HfCl4 adsorbed on a full inhibitor layer of bis(dimethylamino)dimethylsilane (bound by SiMe2(NMe2)2 + H* → SiC4H12N* + C2H7N; 1.8 per nm²) on OH-terminated amorphous Al2O3 (7.2 OH nm⁻²) (1.11 nm² supercell, gas pressure 10 Pa) was studied in transition-state theory on HSE06-D3(BJ)//r²SCAN+rVV10 (remark: not checked against measurements; one patch of a glass that a learned potential made; the slab has a lower form; with estimated vibrations), where its log10 of the equilibrium fractional coverage by the intact molecule at 250 °C, ignoring reactions equals 0.0.
The reaction Mo(CO)6 → Mo(CO)5* + CO* at a full inhibitor layer of trimethoxy(propyl)silane (bound by Si(nPr)(OMe)3 → SiC5H13O2* + CH3O*; 1.7 per nm²) on pristine (100) surface of TiN (1.78 nm² supercell) was studied in rev-vdW-DF2//r²SCAN+rVV10 (remark: not checked against measurements), where its energy of the adsorbed products relative to the separated reactants equals -0.18 eV.
The reaction Ge2H6 → Ge2H5* + H* (with the H going to the surface's O) on amorphous HfO2 with 6.7 OH per nm² (1.19 nm² cell, gas at 10 Pa) was studied in transition-state theory on r²SCAN+rVV10 (remark: this method missed its lab check on sticking probabilities; one patch of a glass that a learned potential made; other bonds change too; the product can fall back, so it assumes a further step that takes 1 s; with estimated vibrations), where its log10 of the site-normalised net rate (s⁻¹) at 150 °C, parallel reactions not considered equals -10.5, its log10 of the site-normalised net rate (s⁻¹) at 250 °C, parallel reactions not considered equals -11.0, its log10 of the site-normalised net rate (s⁻¹) at 350 °C, parallel reactions not considered equals -11.3 and its log10 of the site-normalised net rate (s⁻¹) at 450 °C, parallel reactions not considered equals -11.6.
Tetrakis(dimethylamido)hafnium adsorbed on a full inhibitor layer of (dimethylamino)dimethyl(3,3,3-trifluoropropyl)silane (bound by SiMe2(C2H4CF3)(NMe2) → SiC6H13NF3* + CH3*; 1.3 per nm²) on bare (110) face of tungsten (1.48 nm² supercell) was studied in transition-state theory on rev-vdW-DF2//r²SCAN+rVV10 (remark: not checked against measurements; the inhibitors move aside, over an unknown barrier; with estimated vibrations), where its Arrhenius parameter E_a of molecular desorption at 250 °C equals 0.85 eV, its log10 of the first-order rate constant for molecular desorption in s⁻¹ at 150 °C equals 9.0, its log10 of the first-order rate constant for molecular desorption in s⁻¹ at 250 °C equals 10.9 and its log10 of the first-order rate constant for molecular desorption in s⁻¹ at 350 °C equals 12.2.
Within transition-state theory on r²SCAN+rVV10, the reaction [C4H9S]* + HfCl4 → Cl* + [C4H9S]HfCl3 at a full inhibitor layer of butanethiol (bound by BuSH + NH2* → C4H9S* + NH3; 3.4 per nm²) on Si(100)-(2×1) surface with one NH2 and one H per dimer and all NH2 groups aligned on one side of the row (1.18 nm² supercell, gas pressure 10 Pa) (remark: not checked against measurements; the separated products may be too high; with estimated vibrations) is found to have a −k_B d ln k_des/d(1/T) of the gaseous product at 250 °C of 0.83 eV, a log10(ν_des / s⁻¹) of the gaseous product at 250 °C of 19.5 and a log10[k_des(product) (s⁻¹)] at 250 °C of 11.4.
The reaction O-[C3H9Si]* + Ni(dmap)2 → O-Ni(dmap)* + [C3H9Si]dmap (Ni(dmap)2 = bis(1-dimethylamino-2-propoxo)nickel) at a full inhibitor layer of (dimethylamino)trimethylsilane (bound by SiMe3(NMe2) + H* → SiC3H9* + C2H7N; 2.8 per nm²), less one molecule per cell, on amorphous SiO2 with 4.1 OH per nm² (1.45 nm² cell) was studied in r²SCAN+rVV10 (remark: not checked against measurements; one patch of a glass that a learned potential made; the slab has a lower form), where its apparent barrier (transition state vs. separated reactants) equals 1.85 eV, its activation energy from the adsorbed state equals 2.78 eV and its reaction energy between isolated reactants and isolated products equals 1.50 eV.
The reaction [C4H9S]* + MoCl5 → Cl* + [C4H9S]MoCl4 at a full inhibitor layer of butanethiol (bound by BuSH → C4H9S* + ½ H2; 5.9 per nm²), less one molecule per cell, on bare (100) face of copper (1.01 nm² supercell) was studied in r²SCAN+rVV10 (remark: not checked against measurements; the reference layer relaxed to a lower form), where its reaction energy between isolated reactants and isolated products equals -0.19 eV.
The reaction Mo(PhEt)2 → C16H19Mo* + H* (by C-H scission; Mo(PhEt)2 = bis(ethylbenzene)molybdenum) on wurtzite CoO(0001) with 5.7 bridging OH per nm² (a model of cobalt's native oxide) (1.40 nm² cell) was studied in r²SCAN+rVV10 (remark: this method missed its lab check on barriers; a lower path may exist; a spin crossing wasn't calculated; a structure isn't fully relaxed), where its activation energy from the adsorbed state equals 1.88 eV and its apparent barrier (transition state vs. separated reactants) equals 0.76 eV.